According to r2SCAN+U, YMnGeO5 (P-1) has a bulk modulus of 143 GPa.